crystal; case; method; remark; result
Cl/NH-terminated β-Si3N4(0001) (6.0 Cl/nm², 6.0 NH/nm²); "etch step (*N)SiCl3 + HF(g) → *NH + SiCl3F(g) (HF breaking the last Si-N back bond; once the site has reacted with 2 HCl), 1.50 nm² surface cell"; HSE06-D3(BJ)//r²SCAN+rVV10; "not checked against measurements; includes the strain of a crowded layer"; "E_ads = E(surface + reactant) − E(surface) − E(reactant) -0.21 eV; ΔE_rxn with reactants and products at infinite separation -1.34 eV; energy change on forming the adsorbed products from the separated reactants -1.94 eV; desorption energy of the gas-phase product 0.60 eV"
clean monoclinic HfO2(-111) surface; "etch step *HfCl + HCl(g) → *HfCl-Cl + H (on 1 O), where Cl is shared with Hf (HCl splitting its H-Cl bond; once the site has reacted with 1 HCl), 1.31 nm² surface cell"; rev-vdW-DF2//r²SCAN+rVV10; not checked against measurements; E_ads of the reactant prior to reaction (more negative = stronger binding) -0.69 eV
F-covered α-cristobalite SiO2(101), 4.9 F per nm²; ligand transfer F* + SiBr(CH3)3 → Br* + SiF(CH3)3, which hands Br to a top Si atom (originally bonded to 3 O and 1 F), 1.63 nm² surface cell; ωB97M-V//r²SCAN+rVV10 with a CCSD(T) cluster correction; not checked against measurements; "E_ads of the reactant prior to reaction (more negative = stronger binding) -0.45 eV; ΔE (separated reactants → separated products) 0.21 eV; energy of the adsorbed product state with respect to the separated reactants -0.14 eV; product desorption energy 0.35 eV"
hydroxylated α-Al2O3 (1-102) with terminal and bridging OH densities of 4.1 and 4.1 nm⁻² respectively; reaction O-H* + TiCl4 → O-TiCl3* + HCl (first ligand exchange), 1.22 nm² supercell; HSE06-D3(BJ)//r²SCAN+rVV10; not checked against measurements; E(pre-reaction complex) − E(surface) − E(gas-phase reactant) -1.88 eV
Ge(111), with one H on each top Ge atom; etch step (*Ge)SiH2(OH) + HF(g) → *GeH + SiH2F(OH)(g) (HF breaking the last Si-Ge back bond), 1.25 nm² cell; HSE06-D3(BJ)//r²SCAN+rVV10 with a CCSD(T) cluster correction; not checked against measurements; "E_ads = E(surface + reactant) − E(surface) − E(reactant) -0.36 eV; ΔE_rxn with reactants and products at infinite separation -1.09 eV; energy change on forming the adsorbed products from the separated reactants -1.30 eV; desorption energy of the gas-phase product 0.22 eV"
H-terminated Si(111); "reaction GeCl4(g) + H* → GeCl3* + HCl(g) (exchange with a surface group; the two bonds swap partners) at a surface Si atom, 1.15 nm² surface cell"; rev-vdW-DF2//r²SCAN+rVV10; not checked against measurements; "adsorption energy before reaction, E(adsorbed) − E(separated) -0.29 eV; energy of the separated products relative to the separated reactants -0.25 eV; pre-desorption reaction energy, from separated reactants to adsorbed products -0.47 eV; desorption energy of the gaseous product 0.23 eV"